Task: estimate the r2SCAN result for a single F atom inserted into amorphous Ti37Al27C36 (mean of the model structures) (remark: not checked against measurements; a site's energy may be too low, if the glass itself settled; a cell of the glass isn't fully settled; the settled glass's own saddles weren't calculated, which makes the barrier unsure; a most stable site has a host atom moved to another place, and a lower one may have been missed; the glass itself settled at a site, which makes this unsure; a learned potential made the glass).
Answer: ZPE correction to ED -0.01 eV

Task: estimate the r2SCAN result for a single Ar atom inserted into amorphous Ti37Al27C36 (mean of the model structures) (remark: not checked against measurements; a site's energy may be too low, if the glass itself settled; a saddle's energy may be too low, if the glass itself settled; a most stable site has a host atom moved to another place, and a lower one may have been missed; an unconverged hop may be higher; leaves out a cell with no converged saddle; a learned potential made the glass).
Answer: ZPE correction to ED -0.01 eV